## NbMoGe4(1 0 0) slab (space group C2/m, no. 12), slab thickness = 12.5 Å
r²SCAN results
density of states within about 0.2 eV of the Fermi energy: 0.516 states/eV per atom

## ZrNbMn4(10-10) slab (space group P-3m1, no. 164), slab thickness = 4.2 Å
HSE06 results
density of states within about 0.2 eV of the Fermi energy: 0.703 states/eV per atom
electron spin polarization in an energy window around EF: -9.51 %
maximum local spin moment: 4.297 Bohr magnetons

## RbO8 (space group P4/mmm, no. 123), neutral interstitial Li (Li_i), supercell of 36 atoms
HSE06+D3(BJ) results
density of states within about 0.4 eV of the Fermi energy: 0.329 states/eV per atom

## Ti3Ta2NbRu6 (space group P4mm, no. 99), neutral Ta vacancy defect (Vac_Ta) (next to 8 Ru, 4 Ta and 2 Ti), supercell of 24 atoms
HSE06 results
density of states within about 0.4 eV of the Fermi energy: 0.236 states/eV per atom